{"formula": "CuAu-I ordered InGaAs₂", "case": "(Zn_{Ga} + Te_{As}) complex, In and Ga in alternate (001) planes (the real alloy is mostly random), charge 0, atom: Zn with 3 As at 2.43 to 2.44 Å and 1 Te at 2.74 Å, part of the defect", "xc": "r²SCAN", "Bader charge of Zn (ground state) [e]": 0.57}
{"formula": "InGaZnO₄ (amorphous, bare surface)", "case": "surface Zn atom (bonded to 3 O, and to N of the adsorbate; 1.0 Å below the adsorbate-free surface's top heavy atom) beside the adsorbed product of the step Hf(NMe2)3* → Hf(NMe2)2* + NMe2* (earlier: Hf(NMe2)4 dissociates at its bond to NMe2), surface concentration Γ = 0.86 nm⁻²", "xc": "r2SCAN on r2SCAN+rVV10 geometries", "remark": "one small patch, and a learned potential made the glass; the product may have lower forms", "Bader charge of Zn (ground state) [e]": 1.25, "Bader charge of Zn (with the core hole, counting its charge) [e]": 1.81}
{"formula": "diamond(111), with one H on each top C atom", "case": "Zn atom (in C2H5Zn; bonded to C, and to C of the surface) of the adsorbed product of the step C-H* + ZnEt2 → C-ZnEt* + C2H6, surface concentration Γ = 1.14 nm⁻²", "xc": "r2SCAN on r2SCAN+rVV10 geometries", "remark": "the product may have lower forms", "Bader charge of Zn (ground state) [e]": 0.74, "Bader charge of Zn (with the core hole, counting its charge) [e]": 1.22, "adsorbate's gain of Bader electrons with the core hole (which overstates the charge transfer)": 0.32}
{"formula": "fluorinated wurtzite ZnO(101̄0) with 11.9 F per nm²", "case": "surface Zn atom (bonded to 2 O and F, and to 2 Cl of the adsorbate; 1.5 Å below the adsorbate-free surface's top heavy atom) beside reacted ZrCl4 (split into Cl3F2Zr (with F2 from the slab, on O and Zn) and Cl (on Zn)), surface concentration Γ = 0.75 nm⁻²", "xc": "r2SCAN on r2SCAN+rVV10 geometries", "remark": "the surface is metastable, as it has a lower form; other products may be lower", "Bader charge of Zn (ground state) [e]": 1.30, "Bader charge of Zn (with the core hole, counting its charge) [e]": 1.86}
{"formula": "NbSi₂", "sg": "P6₂22, hexagonal", "case": "vacancy-mediated Zn diffusion, on the Si sublattice, in a pair with one Si vacancy", "xc": "r²SCAN", "Bader charge of Zn (at the transition state) [e]": -0.12, "magnetic moment of Zn (at the transition state) [μB]": 0, "relaxation volume (at the transition state) [Å³]": 4.0, "shortest Zn-Si distance (at the transition state) [Å]": 2.47, "shortest Zn-Nb distance (at the transition state) [Å]": 2.64}